Simulation summary

rev-vdW-DF2 gives the band of the Si-O stretch of OH bonded to Si (mixed with the motion of the slab's own bonds; 2 modes per cell) at the reacting site after the step O-H* + SiH2I2 → O-SiH2I* + HI on α-cristobalite SiO2(101) with 4.9 single silanols per nm² (1.6 nm² cell) (remark: the product may have lower forms) an average length of the stretching bonds of 1.640 angstrom. r2SCAN+rVV10 predicts that the band of the C-C stretch of CH3 bonded to C (one mode per cell) at the reacting site before the step O-H* + O-ZnEt* → (O)2Zn* + C2H6 (earlier: ZnEt2 binds at O-H and loses Et as C2H6) on amorphous InGaZnO4 slab bearing 6.9 OH per square nanometer of surface (cell area 1.2 nm²) (remark: one small patch, and a learned potential made the glass) has an average length of the stretching bonds of 1.531 angstrom, a bond-projected interatomic force constant in Cartesian coordinates of 17.9 eV/Å² and an assigned motion's contribution to the vibrational band of 71 %. rev-vdW-DF2 gives the band of the C-H stretch of CH bonded to two C and Ru (10 modes per cell) at the reacting site after the step RuCp2 → Ru(C5H5)* + C5H5* on ruthenium(0001) carrying a quarter monolayer of oxygen in hcp hollows, (2×2) (cell area 1.0 nm²) (remark: another conformer than in r2SCAN+rVV10; the product may have lower forms) an average length of the stretching bonds of 1.090 angstrom. r2SCAN+rVV10 predicts that the band of the antisymmetric C-H stretch of CH3 bonded to N (the higher in wavenumber of 2 such; 9 modes per cell) at the reacting site after the step HfCp(NMe2)3 → Hf(C5H5)(NMe2)2* + NMe2* on bare Si(100), with buckled dimers (p(2×2)) (1.2 nm² cell) (remark: the product may have lower forms) has an average length of the stretching bonds of 1.094 angstrom and a bond-projected interatomic force constant in Cartesian coordinates of 29.1 eV/Å². rev-vdW-DF2 predicts that the band of the N-H stretch of hydrogen-bonded NH2 bonded to Hf and Si (the higher in wavenumber of 2 such; one mode per cell) at the reacting site after the step N-HfCl3* + NH3 → N-HfCl2(NH2)* + HCl (earlier: HfCl4 binds at N-H and loses Cl as HCl) on β-Si3N4(0001) (NH2: 6.0 nm⁻², NH: 6.0 nm⁻²) (cell area 1.5 nm²) (remark: the product may have lower forms) has an average length of the stretching bonds of 1.033 angstrom.